## SiOCH model surface of methylated a-SiO2 (2.8 Si-CH3/nm², 1.4 OH/nm²), reaction O-H* + SiH3Me → O-SiH2Me* + H2 (SiH3Me = methylsilane), 1.45 nm² periodic slab, gas held at 10 Pa
transition-state theory on optB88-vdW//r2SCAN+rVV10 results
remark: r2SCAN+rVV10 missed its lab check on sticking probabilities; one patch of a glass that a learned potential made; the slab may have a lower form
Arrhenius activation energy of the reaction from the adsorbed state at 250 °C: 1.58 eV
log10 k_fwd (k_fwd in s⁻¹, adsorbed reactant) at 250 °C: -3.9
log k_b (base 10, backward reaction, s⁻¹) at 250 °C: -13.5
log10 of the reaction probability per impingement at T = 250 °C: -14.5

## a-Si3N4 with 4.3 NH2/nm² and 4.3 NH/nm², reaction RuO4 → RuO4* (in which the surface's Si-N bond parts) at a full inhibitor layer of CF3COOH (bound by CF3COOH + NH2* → C2O2F3* + NH3; 3.4 per nm²), less one molecule per cell,, 1.16 nm² periodic slab, gas held at 10 Pa
transition-state theory on r2SCAN+rVV10 results
remark: not checked against measurements; a lower path may exist; a structure isn't fully relaxed; from a constrained structure, not a true saddle; its edge-sharing tetrahedra may be unusually reactive; one patch of a glass that a learned potential made; the slab has a lower form; with estimated vibrations
Arrhenius activation energy of the reaction from the adsorbed state at 250 °C: 4.66 eV
log10 of the pre-exponential factor for the reaction from the adsorbed state in s⁻¹ at 250 °C: 12.3
log10 k_fwd (k_fwd in s⁻¹, adsorbed reactant) at 250 °C: -32.6
log10 of the reaction probability per impingement at T = 250 °C: -43.2